DFT results

When TaNb4N5 (P-6m2) is calculated with DFT-PBE, the DOS within ~0.4 eV of EF is 0.118 states/eV per atom.
When a neutral Ge vacancy (V_{Ge}) (site 1 of 2) in GeSi2N4 (Pm) (28-atom cell, from the pure elements) is calculated with SevenNet-0 (machine-learned potential), the E_f is 8.4 eV.
When a neutral As vacancy (6-fold site) in TaAs2 (C2/m) (under -0.8% of biaxial strain in the (010) plane, 36-atom cell, As-rich) is calculated with DFT-PBEsol, the E_f is 2.8 eV.
We ran DFT-PBEsol on SnCSi6 (Pm) (remark: doubtful: the cell and its end members may not have kept one structure) and found that its alloy formation enthalpy from the P21/m parent compounds SnSi3 and CSi3 is -226.1 meV/atom.